crystal & system & functional & remark & result \\
\hline
the gas-phase protolysis MoHCl3 + H2 → MoH2Cl2 + HCl & - & ωB97M-V//ωB97X-D3(BJ) & this method missed its lab check on transition metals' reaction enthalpies & enthalpy change from reactants to products at 298 K 124.3 kJ/mol; ΔGr at 1 bar and 100 °C 112.6 kJ/mol; ΔGr at 1 bar and 200 °C 109.3 kJ/mol; ΔGr at 1 bar and 300 °C 106.1 kJ/mol; ΔGr at 1 bar and 400 °C 103.0 kJ/mol \\
amorphous Al2O3 on amorphous InGa3Zn2O8 & In atom (bonded to 6 O at 2.07 to 2.43 Å; bonded to the added O; 5.6 Å into the amorphous InGa3Zn2O8 from the other interface) at interstitial O (charge 0; 6.4 Å into the amorphous InGa3Zn2O8 from the interface) in a stack & PBEsol ΔSCF on HSE06 geometries & atoms' shifts narrowly missed their lab check; one small model of the interface; includes a wider rearrangement of the stack; atoms move off their sites & In 3d chemical shift relative to the same atom in the absence of the defect 0.09 eV; In 3d ΔBE, initial-state part (with defect minus without, same atom) 0.10 eV; final-state contribution to the In 3d core-level shift relative to the same atom without the defect -0.01 eV \\